Computed values

rev-vdW-DF2 run on bare tetragonal SrTiO3(001), SrO-ended, ordered monolayer of the thiol C6H6S (R-SH → RS* + H*, R = phenyl, H* on a surface anion), packing density 2.2 molecules/nm², 2 per supercell finished: mean number of bonds to the surface = 4 per molecule, mean bond length from the molecule's S to the surface's Sr = 3.17 Å, mean bond length from the molecule's C to the surface's Sr = 3.12 Å